[r2SCAN] Ga2Al2PSb3 (Cm), (010) surface, 8.4 Å film: γ_surf = 0.61 J/m^2
[HSE06] TiVO₄(001) slab (Pmma, #51), slab thickness = 9.4 Å (remark: doubtful): calculated band-gap energy = 0.52 eV
[PET-MAD-S 1.6 (machine-learned potential)] Ba2Pd3As3 (Immm), Cs substituting for Ba (next to 8 As and 6 Pd), 1 in 8: substitutional energy = 2.83 eV
[HSE06] Rh₆B₂Sn₃Bi₂ (P6̄2m, #189), V_Bi⁰ center, 26-site supercell, all Δμ = 0 relative to the elemental phases (remark: doubtful: it includes the strain energy of another functional's geometry): E_form = 2.05 eV
[r2SCAN] MgPbSnS₃(112̄0) slab (P3m1, #156), slab thickness = 4.0 Å: EA = 2.59 eV
[LDA] TlCdSbBr6 (P312), (11-20) surface, 14.3 Å film (remark: doubtful: it includes the strain energy of another functional's geometry): γ_surf = 0.22 J/m^2
[PBEsol] Rh4PdGa5 (P4/mmm), (101) surface, 11.6 Å film: mean nearest-neighbour distance = 2.534 angstrom, film thickness (nucleus to nucleus) = 10.84 angstrom, minimum atomic pair distance r_min = 2.436 angstrom
[PBEsol+DMFT] In2FeCo9N3 (P-3m1): calculated band-gap energy = 0.00 eV
[r2SCAN] Mg₆PtGa₂(101̄0) slab (P6̄2m, #189), slab thickness = 13.4 Å: mean nearest-neighbour distance = 2.760 angstrom, film thickness (nucleus to nucleus) = 11.40 angstrom, minimum atomic pair distance r_min = 2.653 angstrom
[r2SCAN+D3(BJ)-ATM] thortveitite-type Sc₂Ge₂O₇: calculated largest eigenvalue gap in the neighborhood of the Fermi level = 5.103 eV, calculated electronic gap between occupied and empty levels = 5.103 eV
[r2SCAN+rVV10] Mo₂SnSe₆ (Cm, #8), Sn_Mo⁰ center (site 2 of 2), 27 atoms per supercell: average outward movement of the atoms coordinating the defect site = 0.116 angstrom, maximum atomic displacement in the host lattice = 0.751 angstrom
[PBEsol] Pb₂Sn₂SeTe₃(101̄0) slab (R3̄m, #166), slab thickness = 3.8 Å: mean nearest-neighbour distance = 2.890 angstrom, film thickness (nucleus to nucleus) = 2.919 angstrom, minimum atomic pair distance r_min = 2.653 angstrom
[HISS] CoGe₂(100) slab (C2/m, #12), slab thickness = 7.2 Å: calculated band-gap energy = 0.00 eV; vs experimental value: bulk CoGe2 (phase not stated): band gap 0 eV (metallic, no gap)
[vdW-DF-cx] In₂Sb₂S₃Te₃ (R3m, #160) (remark: doubtful: it includes the strain energy of another functional's geometry): enthalpy of formation = -0.34 eV per atom
[r2SCAN] CaNi₄Au₈ (C2/m, #12): unit-cell edge length a = 10.39 angstrom, length of lattice vector b = 8.996 angstrom, unit-cell parameter c = 5.220 angstrom
[PBEsol] TiPd₅Cu₂(100) slab (I4/mmm, #139), slab thickness = 7.9 Å: work function = 4.75 eV